Compound	Symmetry	System	Theory	Remark	Result
HF-covered rutile SnO₂(110) (2.3 HF/nm², initially bare)	-	1.29 nm² cell	RPBE//r2SCAN+rVV10	sensitive to the slab's thickness	change in the vacuum level from the unmodified surface, with potentials aligned deep in the slab 0.17 eV
cubic Sc₂O₃	Ia3̄	Zr(Sc)-Al(Sc), charge +1, on the Sc site with 6 O at 2.12 Å and the Sc site with 6 O at 2.08 to 2.16 Å, atom: O with 1 Al at 2.01 Å, 1 Zr at 2.08 Å and 2 Sc at 2.20 Å, 2.0 Å from the defect	PBEsol ΔSCF on r2SCAN geometries	such values missed their lab check	O 1s BE shift vs. pristine crystal 0.53 eV
short-circuited W(110)/Hf₀.₅Zr₀.₅O₂(001)/W(110) capacitor with a polar Pca2_1 film	-	8 cation planes thick, ordered alloy, bcc W strained to fit the film, abrupt single-domain model, polarization counted from cubic fluorite, with 1/2 O added for each outermost cation at its top interface, polarized toward the top interface	RPBE on r2SCAN+rVV10 geometries	not checked against measurements	Φn(top interface) − Φn(stoichiometric top interface) -0.53 eV
diamond cubic Si	-	pair made of the vanadium interstitial and a gold substitutional, net spin 2 μB at charge +2 and 1 μB at charge +1	DD-r2SCAN	may be a broken-symmetry spin state	charge-state transition level (2+/+) referenced to the VBM 0.06 eV; charge-state transition level (2+/+) under the CBM 1.09 eV